First-principles data

Task: estimate the PBEsol result for Ge2Si6TaTi2V (space group C2, monoclinic) (-1% uniaxial strain along [010]).
Answer: electronic density of states near the Fermi level (within about 0.4 eV) 0.323 states/eV per atom, strain energy 1.447 meV per atom and uniaxial tensile stress (negative in compression) -3.245 GPa

Task: estimate the PBE+D3(BJ) result for C2Ge3Si3 (space group Pmm2, orthorhombic) (+3.6% biaxial strain in the (001) plane).
Answer: electronic density of states near the Fermi level (within about 0.4 eV) 0.113 states/eV per atom

Task: estimate the r2SCAN+D3(BJ)-ATM result for S5Ta2Te3W2 (space group Cm, monoclinic) (remark: doubtful).
Answer: electronic density of states near the Fermi level (within about 0.4 eV) 0.418 states/eV per atom

Q: What does LDA give for Ti (space group Fm-3m, cubic)?
A: The electronic density of states near the Fermi level (within about 0.4 eV) is 1.645 states/eV per atom.

Q: What does PBEsol give for PdAu (space group P4/nmm) (remark: doubtful: the average over energy may be far from the value at the Fermi level itself, and can even change the other way)?
A: The electronic density of states near the Fermi level (within about 0.4 eV) is 0.777 states/eV per atom.

Q: What does PBE give for Mg2ScV (space group Pmmm, orthorhombic) (no spin)?
A: The electronic density of states near the Fermi level (within about 0.4 eV) is 1.432 states/eV per atom and the energy relative to the solution obtained from ferromagnetic initial spins is 389.2 meV per V atom.

Q: What does PBEsol give for Co2NiRu2Si10 (space group Cm, monoclinic)?
A: The electronic density of states near the Fermi level (within about 0.4 eV) is 0.348 states/eV per atom.

Task: estimate the PBEsol result for Co5Ir5Ru2 (space group P3m1, trigonal) (-2.25% biaxial strain in the (0001) plane, other dimensions held).
Answer: electronic density of states near the Fermi level (within about 0.4 eV) 1.147 states/eV per atom, degree of spin polarisation around EF 0.74 %, largest atomic spin magnetic moment 1.492 Bohr magnetons, strain energy 33.01 meV per atom and mean biaxial stress (tension positive) -19.92 GPa

Task: estimate the r2SCAN result for CuNi4GaSe8 (space group F-43m) (-0.75% biaxial strain in the (110) plane).
Answer: electronic density of states near the Fermi level (within about 0.4 eV) 0.571 states/eV per atom

Q: What does PBE give for CSi6 (space group R3m, rhombohedral) (-1.5% uniaxial strain along [11-20])?
A: The electronic density of states near the Fermi level (within about 0.4 eV) is 0.098 states/eV per atom.

Task: estimate the PBEsol result for Mo2N3W (space group P-3m1, trigonal).
Answer: electronic density of states near the Fermi level (within about 0.4 eV) 0.453 states/eV per atom

Task: estimate the WC result for WRu3O8 (space group P2/m) (+4.5% biaxial strain in the (001) plane) (remark: doubtful: the average over energy may be far from the value at the Fermi level itself, and can even change the other way).
Answer: electronic density of states near the Fermi level (within about 0.4 eV) 0.656 states/eV per atom